gas-phase reaction HfCl3(OEt) → HfCl3 + OEt; a collision-limit estimate on ωB97M-V//PBE0-D3(BJ) (remark: not checked against measurements); log10 of an upper bound on the high-pressure rate constant in s⁻¹ at 200 °C: -37.0; log10 of an upper bound on the high-pressure rate constant in s⁻¹ at 300 °C: -27.2; log10 of an upper bound on the high-pressure rate constant in s⁻¹ at 400 °C: -20.3
gas-phase dissociative electron attachment e⁻ + Mo(MeCp)2 → Mo(MeCp)⁻ + MeCp; B2GP-PLYP-D3(BJ)//ωB97X-D3(BJ) (remark: not checked against measurements); thermochemical threshold E_th(0 K): 4.85 eV